DFT results

| Crystal | Case | Functional | Remark | log10 of the relative uptake rate on W(110) versus SiO2 at 150 °C | log10 of the relative uptake rate on W(110) versus SiO2 at 250 °C |
|---|---|---|---|---|---|
| bare W(110) surface relative to amorphous SiO2 with 4.1 OH nm⁻² | initial uptake of HfI4 after the inhibitor bis(dimethylamino)dimethylsilane (100 Pa; a layer with a one-molecule gap in each cell wherever it stays), gas-phase precursor at a pressure of 10 Pa | transition-state theory on rev-vdW-DF2//r2SCAN+rVV10 (no better than guessing on published processes) | this method missed its lab check on sticking probabilities; first steps on ideal surfaces, not a film's selectivity; one patch of a glass that a learned potential made; the reference surface relaxed to a lower form; the slab has a lower form; this approach missed its lab check on selectivity; uptake on SiO2 may be too high; uptake on W(110) may be too high | 4.4 | 4.6 |